CuAg3Ge2S4Te2 (P1) was studied in MACE-MPA-0 (machine-learned potential), where its transverse sound velocity v_t of the polycrystalline aggregate equals 1.605 km/s and its elastic-constant Debye temperature T_D equals 184.5 K. anatase-type ZrO2 (I4_1/amd) was studied in DFT-HSE06, where its lattice constant a equals 4.002 angstrom, its unit-cell parameter c equals 10.69 angstrom, its theoretical density equals 4.782 g/cm3, its mean nearest-neighbour distance equals 2.069 angstrom, its shortest O–neighbor distance in the first coordination shell equals 2.069 angstrom and its longest O bond length in the first coordination shell equals 2.146 angstrom. Experimentally, ZrO2 (monoclinic, P21/c) has a density of 5.83 g/cm³ (theoretical density). Within HSEsol, ScTiCu4In2 (P4/mmm) is found to have a minimum optical phonon frequency ω_min at the Γ point (imaginary modes negative) of 61.36 cm-1. Zr2CdN (Cmcm) was studied in DFT-HSE06, where its E_form equals -1.06 eV per atom. Ca2PI (R-3m) was studied in HSEsol, where its calculated band gap equals 2.26 eV. AlAs (+1.5% [110] uniaxial strain) was studied in AK13, where its calculated band gap equals 2.68 eV. As measured, unstrained AlAs (zincblende, F-43m) has a band gap of 2.23 eV (0 K). Within r2SCAN+D3(BJ), Nb3MoS8 (R3m) ((0001) plane strained biaxially by +3%, remaining dimensions unchanged) is found to have a minimum optical phonon frequency ω_min at the Γ point (imaginary modes negative) of 41.41 cm-1. Y2Sc2AlN5 (R3m) was studied in PET-OMAD-S+D3(BJ) (machine-learned potential), where its E_form equals -1.88 eV per atom. Within DFT (LDA), CuAu-ordered GaAlN2 (P-4m2) (under an applied pressure of 8 GPa) is found to have a harmonic mean of the directional hole effective masses of 0.567 mₑ. ScNiCuZn (F-43m) was studied in DFT-PBEsol, where its electrical resistivity at 300 K equals 22.2 μΩ cm. Hf2GaBi3 (P-4m2) ((001) biaxial strain, ε = -4.5%) was studied in DFT-r2SCAN, where its lattice constant a equals 3.865 angstrom, its unit-cell parameter c equals 9.089 angstrom, its theoretical density equals 12.89 g/cm3, its mean nearest-neighbour distance equals 2.898 angstrom, its shortest Ga–neighbor distance in the first coordination shell equals 2.733 angstrom and its longest Ga bond length in the first coordination shell equals 3.013 angstrom. Within r2SCAN+rVV10, LiHfPtIn (F-43m) is found to have a harmonic mean of the directional hole effective masses of 0.542 mₑ.